Calculated properties

compound	system	method	remark	result
isolated Mg⁰–Xe⁰ atom pair	spin treatment: unrestricted, state: lowest found	scalar-relativistic r2SCAN	spin-contaminated, so the true ground state's may differ	net number of unpaired spins (0.5 Å apart) 2
gaseous SiH3(SMe)	name: (methanethiolato)silane	r2SCAN-D4//ωB97X-D3(BJ)	not checked against measurements	vertical ionization energy 9.04 eV; adiabatic ionization energy 8.79 eV
the reaction CH3CH(CH3)C(CH3)CH3* → CH3C(CH3)C(CH3)CH3* + H* on Al-terminated RuAl(100)	-	r2SCAN+rVV10//rev-vdW-DF2	not checked against measurements	reaction energy (each species adsorbed separately) 0.76 eV
In-Ga-Zn oxide (amorphous, 2:2:1 metal atomic ratio)	Ga atom (bonded to 4 O at 1.82 to 1.89 Å) (the lower in coupling of 2 such), pristine, quenched model 4	LAK on r2SCAN geometries	such values missed their lab check; a learned potential made the glass	quadrupole coupling C_Q of ⁷¹Ga 9.8 MHz
the aqueous cleavage of the Si-C bond of Si(OH)3-CH2Cl (a cluster model of a low-k film, as made or after a plasma) by HF	3 further explicit waters, etchant at 1 mol/L, associative path	ωB97M-V/SMD//B3LYP-D4	this method missed its lab check	electronic energy of the reactant complex relative to the separated reactants -35.4 kJ/mol; electronic energy of the first transition state relative to the separated reactants (Si-F forms and 2 H transfers) -1.3 kJ/mol; electronic energy of the intermediate relative to the separated reactants (adduct) -28.1 kJ/mol; electronic energy of the second transition state relative to the separated reactants (Si-C breaks and 2 H transfers) 87.6 kJ/mol; electronic energy of the product complex relative to the separated reactants -153.6 kJ/mol
tBuCOOH adsorbed on bare Cu(111)	coverage 1.14 per nm², intact	r2SCAN+rVV10	-	shortest bond from adsorbate O to surface Cu 2.07 Å; largest change in C-O bond length on adsorption -0.035 Å; largest change in O-H bond length on adsorption 0.021 Å
a regular O atom near the interface of amorphous HfO2 on amorphous InGaZn4O7	2.0 Å into the amorphous InGaZn4O7 from interface 2, total charge +1, reaction: O-H → H on another O, sought towards the channel's middle	r2SCAN + transition-state theory with a kT/h prefactor	one path at one site in one model; not checked against measurements	log10 of the zero-point-corrected reverse rate per second (at 125 °C) -0.4; log10 of the zero-point-corrected reverse rate per second (at 400 °C) 5.3
surface reaction CoHCl* + H* ⟶ CoCl* + H₂* on the Al/Co-terminated CoAl(110) slab	-	r2SCAN+rVV10//rev-vdW-DF2	this method puts whole depositions too far uphill; the energy of spin polarization is rev-vdW-DF2's; the program warned about an electronic state; the slab's lower magnetic state isn't used	reaction energy (each species adsorbed separately) 1.30 eV
gas-phase DEA channel SiH₂(NiPr₂) + e⁻ → SiH₂ + NiPr₂⁻	-	B2GP-PLYP-D3(BJ)//ωB97X-D3(BJ)	not checked against measurements	thermochemical threshold energy at 0 K 2.26 eV
tetragonal (P42/nmc) ZrO₂ doped with Sc on 6.25% of the cation sites, with compensating vacancies on 1.56% and uncompensated vacancies on 3.12% of the O sites	fully relaxed, single Zr₃₀Sc₂O₆₁ SQS	DFT (LDA)	not checked against measurements	mean optical permittivity 6.16
the reaction CF3C(O)CCOH* → CF3C(O)CCO* + H* on Ir(211)	-	optB88-vdW//rev-vdW-DF2	the same calculation in rev-vdW-DF2 missed its lab check	activation barrier from the adsorbed reactant 0.79 eV; energy of the transition state relative to the gas-phase reactant -3.43 eV
otherwise H-terminated Si(001)-(2×1)	reaction PH3(g) → PH2* + H* (dissociative adsorption) at the two atoms of one dimer (bare Ge and bare Ge), 2.36 nm² slab cell	ωB97M-V//r2SCAN+rVV10 with a CCSD(T) cluster correction	r2SCAN+rVV10 missed its lab check on barriers	activation barrier (from the adsorbed state) 0.91 eV; transition-state energy (relative to the separated reactants) -0.04 eV; reverse barrier 1.86 eV